Computed values

At the PET-OMAD-S+D3(BJ) (machine-learned potential) level, Ga2 S1 Se1 (No. 160) shows an atomic volume of 21.4 Å³ per atom.
At the PW91 level, K2 Nb1 O6 Ta1 (No. 160) shows a calculated electronic band gap of 2.11 eV. In experiments on KTa0.5Nb0.5O3 (alloy), the band gap is 3.6 eV.
At the PBE+U level, Co5ZnO8 (F-43m) shows an atomic volume of 9.6 Å³ per atom.
At the GGA-PBEsol level, N2 Ta1 W1 (No. 156) (+1.6% biaxial strain in (0001), no Poisson relaxation) shows a calculated electronic band gap of 0.00 eV.
According to GGA-PBEsol, Fe2 Pd1 Ru1 (No. 123) (uniaxial [100] strain of -1.6%) (remark: doubtful) has a unit cell dimension c of 5.739 Å, a calculated density of 10.26 g cm⁻³, a nearest-neighbor distance averaged over all atoms of 2.548 Å, a shortest Pd–neighbor distance in the first coordination shell of 2.589 Å, a distance from Pd to its farthest first-shell neighbor of 3.039 Å and a mean transverse normal strain of 0.715 %.
According to WC, Cu2InAlO4 (P-3m1) has a C33 of 432.0 GPa, a C44 of 15.60 GPa, a Poisson's ratio (Voigt–Reuss–Hill average) of 0.374, a longitudinal sound velocity v_l (polycrystalline) of 5.898 km/s, an aggregate shear-wave velocity V_S of 2.646 km/s and a Debye temperature from elastic wave velocities of 388.9 K.
At the MACE-MPA-0 (machine-learned potential) level, In5AlP6 (Cm) (-3% uniaxial strain along [001]) shows an atomic volume of 25.3 Å³ per atom.
At the GGA-PBEsol level, BaSr3Si4N8 (Cm) (+1.5% biaxial strain in the (001) plane) shows a directionally averaged hole effective mass (harmonic mean) of 0.832 mₑ, an E_strained − E_unstrained of 4.230 meV atom⁻¹ and a mean in-plane normal stress in the tension-positive convention of 3.249 GPa.